DFT results

* triclinic Dy$_{2}$CuGe$_{4}$O$_{12}$ (#2): r²SCAN (remark: 4f levels left out) calculated lowest direct bandgap 2.22 eV